PBEsol run on SrRh2B2N (I4/mmm) finished: volume per atom = 12.3 Å³/atom